Computed values

HSEsol gives VSnO4 (I41md) a V/N of 11 Å³ per atom. MACE-MPA-0 (machine-learned potential) gives InAuO<sub>2</sub> (P6<sub>3</sub>/mmc) a V/N of 16 Å³ per atom. PET-MAD-S 1.6 (machine-learned potential) predicts that Y<sub>2</sub>Rh<sub>3</sub>Zn (R-3m) has a V/N of 18 Å³ per atom. r²SCAN predicts that LaPd<sub>2</sub>Al (R-3m) has a V/N of 21 Å³ per atom. PET-OMAD-S (machine-learned potential) predicts that ordered Al<sub>0.2</sub>In<sub>0.4</sub>Ga<sub>0.4</sub>As (Cm) has a V/N of 25 Å³ per atom. r²SCAN-L gives ordered Ba<sub>0.5</sub>Ca<sub>0.5</sub>LiP (P-3m1) a V/N of 22 Å³ per atom. r²SCAN+D3(BJ) gives In<sub>5</sub>Ga<sub>2</sub>Sb<sub>3</sub>As<sub>4</sub> (R3m) (-3.6% uniaxial strain along [0001]) a V/N of 29 Å³ per atom. PET-OMat-S (machine-learned potential) gives ScGeSb (P4/nmm) a V/N of 22 Å³ per atom. r²SCAN gives ZrCo<sub>3</sub>Al<sub>2</sub> (P4/mmm) a V/N of 13 Å³ per atom. rMS-RPBEl predicts that Ba<sub>3</sub>AlO (Pm-3m) has a V/N of 34 Å³ per atom. PET-MAD-S 1.6 (machine-learned potential) gives SrTe (P6<sub>3</sub>/mmc) a V/N of 38 Å³ per atom. AM05 predicts that Cd4PbS5 (I4/mmm) has a V/N of 21 Å³ per atom.